(01-12) GaF3 at the fivefold site, ligand transfer F* + NbCl5 → Cl* + NbFCl4, which hands Cl to a top Ga atom (originally bonded to 5 F), 2.01 nm² supercell by r²SCAN+rVV10 (remark: the ligand ends on another atom) => Cl-Ga distance in the product between the atoms that were meant to bond 3.87 Å